Calculated properties

r2SCAN meta-GGA gives a BeB2CN4(102) slab [I-4, tetragonal] a surface energy γ of 2.31 J/m^2.